When AlBN2 [P-6m2] is calculated with LDA (remark: doubtful: it includes the strain energy of another functional's geometry), the E_f is -0.7 eV per atom.
We ran rVV10 on Hf5WN6 [P4/mmm] (remark: doubtful: it includes the strain energy of another functional's geometry) and found that its E_f is -1.4 eV per atom.
We ran GGA-PBEsol on L12 ZrRh3 and found that its E_f is -0.7 eV per atom.
When ordered W0.5Mo0.5S2 [No. 187] is calculated with rev-vdW-DF2, the E_f is -1.1 eV per atom.
We ran SCAN on Ta2HfN3 [No. 174] (remark: doubtful: it includes the strain energy of another functional's geometry) and found that its E_f is -1.5 eV per atom.
When Be2CuH6 [No. 21] is calculated with GGA-PBEsol, the E_f is 0.2 eV per atom.
We ran GGA-PBEsol on MgTiO3 [R3m] (remark: doubtful: it includes the strain energy of another functional's geometry) and found that its E_f is -2.7 eV per atom. Experiment gives MgTiO3 (geikielite, R-3) a formation enthalpy of -375.8 kcal/mol, or -3.259 eV/atom.
We ran GGA-PBEsol on HVO2 [No. 63] and found that its E_f is -1.9 eV per atom.
When Ta4Ti2N3 [No. 12] is calculated with r²SCAN (remark: doubtful: it includes the strain energy of another functional's geometry), the E_f is -1.2 eV per atom.
When BSbGaAl2As5 [No. 160] is calculated with r²SCAN, the E_f is -0.1 eV per atom.
We ran GGA-PBEsol on Ta3ZrC4 [No. 65] and found that its E_f is -0.8 eV per atom.
When TiNb3C2N2 [No. 187] is calculated with MACE-MPA-0 (machine-learned potential), the E_f is -0.9 eV per atom.
When ScAlPAs [No. 31] is calculated with PET-OMat-S (machine-learned potential), the E_f is -0.7 eV per atom.
We ran PW91 on LiAlHf2O6 [No. 25] and found that its E_f is -3.0 eV per atom.
We ran PET-OMat-S (machine-learned potential) on AuBiTe2 [P3m1] and found that its E_f is 0.0 eV per atom.
We ran GGA-PBE on MgGeO3 [C2/c] and found that its E_f is -2.1 eV per atom. When MgGeO3 (phase not stated) is measured, the formation enthalpy is -1208.3 kJ/mol (298 K).
When Y2PCl2F [Pmmm] is calculated with BLYP (remark: doubtful: it includes the strain energy of another functional's geometry), the E_f is -2.2 eV per atom.
When Co2PtPdSi4 [Pm] is calculated with GGA-PBEsol, the E_f is -0.7 eV per atom.
When Ba3Sr2Mn5O15 [P-3m1] is calculated with PBE+U, the E_f is -2.5 eV per atom.
When CrAsO4 [No. 63] is calculated with SCAN (remark: not the ground state; doubtful: it includes the strain energy of another functional's geometry), the E_f is -1.9 eV per atom. When CrAsO4 (phase not stated) is measured, the formation enthalpy is -1062.1 kJ/mol (298.15 K).
When Mg2SnO4 [No. 164] is calculated with GGA-PBEsol, the E_f is -2.1 eV per atom.
We ran GGA-PBE on TaPt3S6Se2 [No. 10] (remark: doubtful: it includes the strain energy of another functional's geometry) and found that its E_f is -0.4 eV per atom.
When Ru2Pt [R32] is calculated with MACE-MPA-0 (machine-learned potential), the E_f is 0.1 eV per atom.
When Cs2RbTaS8 [No. 121] is calculated with LDA, the E_f is -1.0 eV per atom.